First-principles data

Li$_4$Ba$_3$Si$_2$N$_6$ (C2/m, no. 12)
functional: r2SCAN meta-GGA
m$_h$* at 9° from [101]: 0.93 m₀
effective hole mass parallel to b: 1.2 m₀
m$_h$* at 11° from [10$\bar{1}$]: 5.1 m₀